Calculated properties

At the DFT-r2SCAN level, Pd₃Au₂Zn₂ (C2/m) shows an elastic constant C46 of 5.3 GPa.

According to DFT-r2SCAN, Sc₅RhIn₄ (P4/mmm) has a volume-normalised absorption cross-section of a small spherical particle in water over 400–700 nm of 15 μm²/μm³ and a volume-normalised absorption cross-section of a small spherical particle in water over 700–1350 nm of 6.9 μm²/μm³.

At the DFT-r2SCAN level, LaAu₄In₃ (R3̄m) shows an imaginary part of the interband dielectric function at 0.5 eV of 62, an imaginary part of the interband dielectric function at 0.75 eV of 53, an imaginary part of the interband dielectric function at 1 eV of 48, an imaginary part of the interband dielectric function at 1.25 eV of 42, an imaginary part of the interband dielectric function at 1.5 eV of 31 and an imaginary part of the interband dielectric function at 2 eV of 24.

At the DFT-r2SCAN level, Gd3GaN (Pm-3m) shows a Gd 5d PDOS at EF (states/eV/Gd atom) of 0.48, a Gd 4f PDOS at EF (states/eV/Gd atom) of 0.007, a Ga 4s PDOS at EF (states/eV/Ga atom) of 0.00, a Ga 4p PDOS at EF (states/eV/Ga atom) of 0.016 and a N 2p PDOS at EF (states/eV/N atom) of 0.029.

According to DFT-r2SCAN, Ti₅Co (P6₃/mmc) has a wavelength of the reflectance dip of 420 nm and a reflectance at the dip of 53 %.

According to r2SCAN+U, Cs2Mn3InF12 (R-3m) has a cell volume per atom of 17.3 Å3/atom.

According to DFT-r2SCAN, FeRu5Al6 (Immm) has a bulk modulus B0 of 201 GPa.

According to DFT-r2SCAN, Mg6Cu6Zn (P6/mmm) has a magnitude of e²qQ/h at the Zn site of 6.24 MHz and a highest NQR transition frequency for Zn of 1.87 MHz.

According to DFT-r2SCAN, La₈CoGa₃ (P6₃mc) has a cell volume per atom of 28.9 Å3/atom.

At the r2SCAN+rVV10 level, AgICl₂ (C2/m) shows a distance to the convex hull of 31 meV atom⁻¹, an E_coh of 2.25 eV/atom, a calculated density of 4.68 g/cm3 and a SOC-corrected formation energy of -0.447 eV/atom.

According to r2SCAN+rVV10, K₃SmTm₂S₆ (C2/m) has a Tm–S nearest-neighbor distance of 2.72 Å, a Sm–S nearest-neighbor distance of 2.80 Å and a K–S nearest-neighbor distance of 3.12 Å.

According to DFT-r2SCAN, Y₆Mg₂₃S (Fm3̄m) has a colour parameter L* of 86, an a* of 1, a color parameter b* of -2 and a C*ab of 3.

At the DFT-r2SCAN level, SrCuAu4Zn2 (R-3m) shows an elastic constant C11 of 139 GPa, an elastic constant C12 of 82.4 GPa, an elastic constant C13 of 56.8 GPa, an elastic constant C33 of 96.3 GPa, an elastic constant C44 of 25.5 GPa and an elastic constant C14 of -16.3 GPa.

At the DFT-r2SCAN level, TlCrOsO₆ (P312) shows an occupation n_6s per Tl atom of 0.9, a centroid of the occupied Tl 6s PDOS (EF = 0) of -5.86 eV, an occupation n_6p per Tl atom of 0.6, a centroid of the occupied Tl 6p PDOS (EF = 0) of -4.94 eV, an occupation n_3d per Cr atom of 4.0 and a centroid of the occupied Cr 3d PDOS (EF = 0) of -2.63 eV.

At the DFT-r2SCAN level, YSc3In4 (Pmma) shows an electronic density of states at the Fermi level N(EF) of 0.41 per eV per atom.

At the DFT-r2SCAN level, Sr2Ca3Zn4 (P21/c) shows an elastic constant C11 of 37.4 GPa, an elastic constant C12 of 25.8 GPa, an elastic constant C13 of 23.5 GPa, an elastic constant C22 of 38.8 GPa, an elastic constant C23 of 21.1 GPa and an elastic constant C33 of 32.3 GPa.

At the DFT-r2SCAN level, Li₃RhPa₂Se₆ (C2/m) shows an enthalpy of formation of -1.40 eV/atom.

According to r2SCAN+rVV10 shifted to the HSE06 gap, ordered Sr₀.₅Ca₀.₅Te (P4/mmm) has a theoretical onset energy in excess of the band gap Eg of 0.82 eV, a threshold energy for direct absorption of 10 per micrometer of 3.38 eV, a direct absorption coefficient at 589 nm of 0.00 per μm and a limiting efficiency of a 0.5-micrometre-thick solar cell based on the direct absorption spectrum of 2.6 %.

According to r2SCAN shifted to the HSE06 gap, Rb₂OsF₆ (P3̄m1) has a theoretical onset energy in excess of the band gap Eg of 1.43 eV, a threshold energy for direct absorption of 10 per micrometer of 6.91 eV, a direct absorption coefficient at 589 nm of 0.00 per μm and a limiting efficiency of a 0.5-micrometre-thick solar cell based on the direct absorption spectrum of 1.2 %.

According to DFT-r2SCAN, Hf₂S₃ (C2/m) has an elastic constant C11 of 172 GPa, an elastic constant C12 of 44.1 GPa, an elastic constant C13 of 61.4 GPa, an elastic constant C22 of 177 GPa, an elastic constant C23 of 63.1 GPa and an elastic constant C33 of 137 GPa.

According to DFT-r2SCAN, Na2PbUO6 (R3) has an electron effective mass m* of 2.00 m_0.

At the DFT-r2SCAN level, CaAu₄Sn₅ (Immm) shows an average QTAIM atomic volume of Ca of 14.7 Å3, an average QTAIM atomic volume of Au of 29.4 Å3 and an average QTAIM atomic volume of Sn of 25.3 Å3.

According to DFT-r2SCAN, YPdCu (C2/m) has a reflectivity at 450 nm of 51 %, a reflectivity at 550 nm of 51 %, a reflectivity at 633 nm of 51 % and a reflectivity at 650 nm of 52 %.

At the r2SCAN+rVV10 level, Na₃Cr₂SbTe₆ (C2/m) shows a magnitude of e²qQ/h at the Sb site of 15.4 MHz and a highest NQR transition frequency for Sb of 4.53 MHz.